At the r2SCAN + spin-orbit coupling level, Na2YIO6 in P21/c shows a valence spin splitting of 0.00 meV, a valence spin splitting coefficient α of 0.00 eV Å, a conduction spin splitting of 0.00 meV and a conduction spin splitting coefficient α of 0.00 eV Å.